Calculations on a substitutional Pt impurity at the Ga site (Pt_Ga) in wurtzite gallium nitride (#186) (charge -1, spin 1, about C3v symmetry, nucleus: Ga with 4 N at 1.90 to 1.96 Å, 3.03 Å from the atom with the most spin, mean of 3 alike) with DD-PBE0 on HSE06 geometries yield a quadrupole coupling eQVzz/h of ⁶⁹Ga of -12.1 MHz and a net spin on the atom (in its Voronoi cell) of 0.009 electrons. With r²SCAN on HSE06 geometries, we obtain for a Zn–F defect pair (Zn_Ga–F_O) in β-gallium(III) oxide (charge +1, spin 1/2, on the Ga site with 4 O at a mean 1.84 Å and the O site with 3 Ga at a mean 1.91 Å, about C1 symmetry, nucleus: Ga with 4 O at 1.82 to 1.88 Å, 3.28 Å from the atom with the most spin) a quadrupole coupling eQVzz/h of ⁶⁹Ga of 21.0 MHz and a net spin on the atom (in its Voronoi cell) of -0.003 electrons.